Relaxed structures from a DFT study of Co substituting for Al at the Σ5 (210)[001] symmetric tilt grain boundary in CsCl-type RuAl

They can include metastable forms and reference structures, such as a clean host or a free molecule. Learned potentials proposed many of the starting structures, and made any amorphous part.

A bicrystal and its third vector (Al101CoRu102, net moment 3 μB), relaxed in r2SCAN:
204
Lattice="8.9491 0 0 0 13.3405 -0.0148 0 -0.0257 23.1135" pbc="T T T"
Al 1.492 8.791 0.238
Al 4.473 8.79 0.237
Al 7.46 8.79 0.237
Ru 0 10.864 0.199
Ru 2.983 10.864 0.199
Ru 5.966 10.863 0.202
Al 1.492 2.014 0.326
Al 4.473 2.015 0.326
Al 7.46 2.015 0.326
Ru 0.001 4.004 0.524
Ru 2.982 4.004 0.524
Ru 5.966 4.005 0.521
Al 1.492 5.801 1.627
Al 4.473 5.799 1.626
Al 7.46 5.799 1.626
Al 1.492 12.462 1.629
Al 4.473 12.463 1.628
Al 7.46 12.463 1.628
Ru 0.001 7.882 1.982
Ru 2.982 7.882 1.982
Ru 5.966 7.878 1.976
Ru 0.001 1.169 2.054
Ru 2.983 1.169 2.054
Ru 5.966 1.168 2.051
Al 1.492 3.22 2.715
Al 4.475 3.218 2.717
Al 7.458 3.218 2.717
Al 1.492 9.863 2.733
Al 4.476 9.864 2.726
Al 7.457 9.864 2.726
Ru 0.001 5.167 3.469
Ru 2.983 5.167 3.47
Ru 5.966 5.164 3.463
Ru 0.001 11.799 3.459
Ru 2.983 11.799 3.459
Ru 5.966 11.8 3.453
Al 1.492 0.491 4.1
Al 4.477 0.492 4.097
Al 7.456 0.492 4.097
Al 1.492 7.203 4.055
Al 4.476 7.203 4.051
Al 7.456 7.203 4.051
Ru 0.001 2.486 4.709
Ru 2.983 2.486 4.709
Ru 5.966 2.488 4.71
Ru 2.986 9.173 4.72
Ru 5.966 9.169 4.711
Ru 8.946 9.173 4.719
Al 1.491 4.455 5.455
Al 4.476 4.454 5.451
Al 7.457 4.454 5.451
Al 1.492 11.113 5.514
Al 4.481 11.117 5.505
Al 7.451 11.117 5.505
Ru 5.966 6.505 6.047
Ru 2.987 6.505 6.052
Ru 8.945 6.505 6.052
Ru 2.987 13.129 6.081
Ru 5.966 13.137 6.082
Ru 8.946 13.129 6.081
Al 1.491 1.817 6.705
Al 4.471 1.816 6.703
Al 7.462 1.816 6.703
Al 1.491 8.494 6.677
Al 4.479 8.502 6.686
Al 7.453 8.502 6.686
Ru 2.986 3.794 7.449
Ru 5.966 3.791 7.446
Ru 8.946 3.795 7.449
Ru 5.966 10.403 7.533
Ru 0.011 10.396 7.568
Ru 2.972 10.396 7.568
Al 1.492 5.81 7.958
Al 4.48 5.808 7.963
Al 7.452 5.808 7.964
Al 1.492 12.494 8.034
Al 4.482 12.481 8.043
Al 7.45 12.481 8.043
Ru 2.985 1.166 8.738
Ru 5.966 1.172 8.732
Ru 8.948 1.166 8.738
Ru 0.013 7.799 8.773
Ru 2.971 7.8 8.773
Ru 5.966 7.778 8.783
Al 1.491 3.089 9.471
Al 4.471 3.09 9.473
Al 7.462 3.09 9.473
Co 1.491 9.677 9.616
Al 4.475 9.711 9.658
Al 7.458 9.711 9.657
Ru 0.007 5.212 9.957
Ru 2.977 5.211 9.956
Ru 5.967 5.191 9.96
Ru 0.009 11.824 10.029
Ru 2.974 11.825 10.029
Ru 5.966 11.836 10.065
Al 1.492 0.537 10.598
Al 4.476 0.541 10.596
Al 7.456 0.541 10.596
Ru 1.493 7.262 10.74
Ru 4.47 7.193 10.76
Ru 7.46 7.194 10.76
Ru 0.001 2.462 11.776
Ru 2.982 2.463 11.775
Ru 5.966 2.466 11.779
Al 1.492 4.548 11.799
Al 4.469 4.542 11.796
Al 7.464 4.542 11.796
Al 1.492 11.244 11.852
Al 4.457 11.277 11.873
Al 7.476 11.277 11.873
Ru 0.012 9.251 12.095
Ru 2.971 9.251 12.094
Ru 5.966 9.293 12.106
Al 1.491 0.835 13.188
Al 4.473 0.829 13.187
Al 7.459 0.829 13.187
Al 1.492 7.452 13.196
Al 4.481 7.478 13.187
Al 7.452 7.478 13.187
Ru 5.966 5.409 13.548
Ru 2.985 5.402 13.561
Ru 8.948 5.402 13.562
Ru 0.009 12.118 13.599
Ru 2.974 12.119 13.599
Ru 5.966 12.12 13.593
Al 1.492 3.419 14.276
Al 4.48 3.42 14.276
Al 7.453 3.419 14.276
Al 1.492 10.067 14.275
Al 4.475 10.074 14.272
Al 7.458 10.074 14.272
Ru 2.983 1.49 15.02
Ru 5.966 1.488 15.018
Ru 8.948 1.49 15.021
Ru 2.987 8.121 15.022
Ru 5.966 8.124 15.026
Ru 8.946 8.122 15.022
Al 1.492 6.088 15.625
Al 4.477 6.087 15.62
Al 7.456 6.087 15.621
Al 1.492 12.795 15.649
Al 4.475 12.791 15.643
Al 7.457 12.791 15.643
Ru 0 4.114 16.276
Ru 2.984 4.114 16.276
Ru 5.966 4.116 16.277
Ru 0 10.801 16.262
Ru 2.983 10.801 16.262
Ru 5.966 10.799 16.263
Al 1.492 8.826 17.002
Al 4.473 8.828 17.007
Al 7.46 8.828 17.007
Al 1.492 2.177 17.079
Al 4.475 2.177 17.078
Al 7.457 2.177 17.078
Ru 2.984 0.153 17.632
Ru 5.966 0.152 17.63
Ru 8.948 0.153 17.632
Ru -0.001 6.778 17.611
Ru 2.985 6.778 17.611
Ru 5.967 6.778 17.611
Al 1.492 4.788 18.259
Al 4.475 4.787 18.26
Al 7.458 4.787 18.26
Al 1.492 11.468 18.255
Al 4.474 11.467 18.256
Al 7.458 11.467 18.256
Ru 0.002 9.486 18.994
Ru 2.982 9.486 18.994
Ru 5.967 9.486 18.996
Ru 0.001 2.885 19.113
Ru 2.983 2.885 19.112
Ru 5.966 2.884 19.11
Al 1.492 7.458 19.523
Al 4.475 7.46 19.525
Al 7.458 7.46 19.525
Al 1.492 0.8 19.593
Al 4.476 0.801 19.594
Al 7.457 0.801 19.594
Ru 0.001 12.118 20.281
Ru 2.983 12.118 20.281
Ru 5.966 12.118 20.281
Ru 0.001 5.496 20.366
Ru 2.983 5.496 20.366
Ru 5.966 5.496 20.367
Al 1.492 10.206 21.018
Al 4.475 10.205 21.018
Al 7.458 10.205 21.018
Al 1.492 3.573 21.247
Al 4.476 3.573 21.246
Al 7.457 3.573 21.246
Ru 0.001 8.109 21.5
Ru 2.982 8.109 21.5
Ru 5.966 8.107 21.501
Ru 0 1.442 21.605
Ru 2.983 1.442 21.605
Ru 5.966 1.442 21.607
Al 1.492 12.735 22.148
Al 4.476 12.735 22.147
Al 7.457 12.735 22.147
Ru 1.492 6.142 22.344
Ru 4.472 6.141 22.344
Ru 7.461 6.141 22.344
